Simulation summary

* hexagonal Hf2N2Se (#194): r2SCAN mean electron effective mass 0.42 electron masses
* CsCuTe (P63/mmc): PBEsol (remark: doubtful) static dielectric constant 11.6
* cubic Al2ScZn (#216), fixed Mg2ScZn cell: vdW-DF3-opt2 (remark: doubtful) density of states within about 0.2 eV of the Fermi level 0.742 states/eV per atom, mean Fermi velocity 5.828 10⁵ m/s
* Fe3Sn2Pb (P-6m2): PBEsol+SOC calculated band gap 0.00 eV
* tetragonal CaZnSi2N4 (#82): HSE12s calculated band gap 4.31 eV
* Sr2MgAu (Amm2): PBEsol density of states within about 0.2 eV of the Fermi level 0.668 states/eV per atom, mean Fermi velocity 4.077 10⁵ m/s, shear modulus (Hill average) 10.95 GPa, Young's modulus (Hill average) 29.11 GPa, Drude plasma energy (mean over directions) 3.513 eV, resistivity times mean free path, ρλ (mean over directions) 22.07 10⁻¹⁶ Ω m²
* tetragonal TiZnBi (#139), [110], [001] shear strain component = +3.6%: r2SCAN lowest optical phonon at the zone centre (negative if imaginary) 67.50 cm⁻¹
* rhombohedral SnSi7 (#146), biaxially strained by +4.5% in the (0001) plane, cell otherwise fixed: LDA energy relative to the unstrained cell 41.86 meV/atom, mean in-plane stress, positive in tension 7.134 GPa
* tetragonal TaP (tantalum phosphide) (#109), -2.4% uniaxial deformation along [001]: PET-MAD-S 1.6 (machine-learned potential) lowest optical phonon at the zone centre (negative if imaginary) 132.8 cm⁻¹
* B20 iron monosilicide, +3% (001) biaxial strain: PET-MAD-S 1.6 (machine-learned potential) energy relative to the unstrained cell 22.27 meV/atom, mean in-plane stress, positive in tension 10.47 GPa
* trigonal SnSiGe2 (#156), +3% uniaxial deformation along [1-100]: PET-OMat-S (machine-learned potential) energy relative to the unstrained cell 6.133 meV/atom, uniaxial stress, positive in tension 2.550 GPa
* tetragonal Ca2MgNBi (#123): PET-OMAD-S (machine-learned potential) volume 20.8 Å³ per atom
* Mo3Si2 (P4/mbm): rMS-RPBEl density of states within about 0.2 eV of the Fermi level 0.578 states/eV per atom
* monoclinic Ba3In2As4 (#15): MACE-MPA-0+D3(BJ) (machine-learned potential) shear modulus (Hill average) 20.91 GPa, Young's modulus (Hill average) 53.77 GPa, highest zone-centre vibration of the computed cell 202.0 cm⁻¹, Poisson's ratio (Hill average) 0.286, longitudinal speed of sound in a polycrystal 3.566 km/s, transverse speed of sound in a polycrystal 1.952 km/s
* tetragonal Na2TlNbO4 (#121): r2SCAN+D3(BJ) mean electron effective mass 0.64 electron masses
* orthorhombic LaLuCo2Si2 (#74), +1.2% uniaxial deformation along [100]: HSE06 (remark: doubtful) calculated smallest direct gap 0.564 eV
* trigonal In5AlSb5As (#156): r2SCAN lowest optical phonon at the zone centre (negative if imaginary) 24.57 cm⁻¹, mean lattice thermal conductivity at 300 K 11.23 W/(m K), lattice thermal conductivity across the c axis at 300 K 12.36 W/(m K), mean lattice thermal conductivity at 300 K with a single isotope of each element 11.30 W/(m K)
* tetragonal BaCuSiGe2 (#107): LDA formation energy -0.39 eV per atom
* orthorhombic Ta2O5 (tantalum pentoxide) (#59), -2% (001) biaxial strain: r2SCAN lowest optical phonon at the zone centre (negative if imaginary) 22.37 cm⁻¹, mean lattice thermal conductivity at 300 K 8.144 W/(m K), mean lattice thermal conductivity at 300 K with a single isotope of each element 8.149 W/(m K) [observed: Ta2O5 (phase not stated): thermal conductivity = 0.2 W/(m K) (thin film coating, photothermal displacement)]
* tetragonal Ba2Lu2O5 (#123), -1.5% (001) biaxial strain: r2SCAN+D4 mean electronic relative permittivity 4.039, long-wavelength refractive index (mean over directions) 2.010, birefringence (extraordinary less ordinary index) 0.029
* tetragonal ZnAl2Te4 (zinc aluminum telluride) (#111): r2SCAN volume 30.8 Å³ per atom
* Ga5AsSb4 (Imm2): PBEsol lowest optical phonon at the zone centre (negative if imaginary) 47.65 cm⁻¹, mean lattice thermal conductivity at 300 K 16.77 W/(m K), mean lattice thermal conductivity at 300 K with a single isotope of each element 17.01 W/(m K)
* rhombohedral ZrPdSi2 (#166): r2SCAN resistivity times mean free path, ρλ (in the basal plane) 27.70 10⁻¹⁶ Ω m², resistivity times mean free path, ρλ (along c) 21.08 10⁻¹⁶ Ω m²
* cubic TiNH (#216), fixed ZrNH cell: HSE06 mean distance to the nearest neighbour 2.159 Å, mean distance from the Ti site to its 8 nearest neighbours 2.159 Å
* ZnWN2 (P63/mmc): SCAN calculated band gap 0.44 eV
* CsBaBr3 (R-3c): PET-OMAD-S (machine-learned potential) highest zone-centre vibration of the computed cell 141.2 cm⁻¹
* rhombohedral RbOsF6 (#166), fixed CsOsF6 cell: LDA calculated band gap 0.91 eV
* Ba2LaTaO6 (Fm-3m): PET-OMat-S (machine-learned potential) volume 16.8 Å³ per atom
* monoclinic PdTe5 (#10): HISS density of states within about 0.2 eV of the Fermi level 0.264 states/eV per atom
* monoclinic HfVSe2Te2 (#10), fixed HfZrSe2Te2 cell: r2SCAN+D3(BJ) lowest optical phonon at the zone centre (negative if imaginary) 66.36 cm⁻¹
* orthorhombic Ba4SeTe3 (#47): r2SCAN formation energy -2.17 eV per atom
* tetragonal Cd4S3Te (#115): PBEsol+D3 formation energy -0.58 eV per atom